We ran DD-PBE0 on HSE06 geometries on C on Ge's site next to N on Ge's site in diamond-cubic Ge in Fd-3m (at the measured lattice, charge -2, spin 1/2, about C1 symmetry, nucleus: N with 1 C at 1.24 Å and 1 Ge at 1.86 Å, part of the defect, 4.2 Å from the atom with the most spin) (remark: probably depends on the cell's size; the sign means little, as η is near 1) and found that its C_Q(¹⁴N) is -3.18 MHz.

When the Y_Al-V_N associate in wurtzite aluminium nitride in P6_3mc (charge -2, spin 1/2, about Cs symmetry, nucleus: N with 4 Al at 1.86 to 1.94 Å, 4.19 Å from the atom with the most spin, mean of 2 alike) is calculated with r2SCAN on HSE06 geometries, the C_Q(¹⁴N) is -0.28 MHz and the spin-up minus spin-down electron count in the atom's Voronoi cell is 0.014 electrons.

When the Mg_Si-P_Si associate in β-trisilicon tetranitride (charge 0, spin 1/2, about C1 symmetry, nucleus: N with 2 Si at 1.74 Å and 1 Mg at 2.00 Å, with the most spin) is calculated with r2SCAN on HSE06 geometries, the C_Q(¹⁴N) is 4.54 MHz and the spin-up minus spin-down electron count in the atom's Voronoi cell is 0.688 electrons.

We ran HSE06 hybrid DFT on the C_N-Mg_B associate in cubic BN (boron nitride) in F-43m (charge -1, spin 1/2, about C3v symmetry, nucleus: N with 4 B at 1.55 to 1.58 Å, 2.6 Å from the atom with the most spin, mean of 6 alike) (remark: the sign means little, as η is near 1) and found that its C_Q(¹⁴N) is 0.19 MHz and its electric field gradient asymmetry parameter is 1.